We ran vdW-DF-cx on an atomically thin sheet of TiSnSe4 (C2/m) (1 monolayer) and found that its electronic density of states near the Fermi level (within about 0.2 eV) is 0.210 states/eV per atom.
We ran PBE on an alpha-Ta(110) slab (thickness t = 18.6 Å) and found that its electronic density of states near the Fermi level (within about 0.2 eV) is 1.300 states/eV per atom.
We ran PBE on a CaMnSi(100) slab (P4/nmm) (thickness t = 5.9 Å) and found that its electronic density of states near the Fermi level (within about 0.2 eV) is 0.707 states/eV per atom, its spin polarization ratio near the Fermi energy is 2.38 % and its maximum site-projected spin moment is 2.346 Bohr magnetons.
When the (111) surface of La3Mg (Pm-3m) (5.8 Å film) is calculated with PBEsol, the electronic density of states near the Fermi level (within about 0.2 eV) is 1.503 states/eV per atom.